Ca3Au2Zn4 (C2/m) was studied in r2SCAN, where its DOS(EF) (with SOC) equals 0.54 per eV per atom. Within r2SCAN, Pd7Bi2Se2 (C2/m) is found to have a DOS(EF) (with SOC) of 0.43 per eV per atom.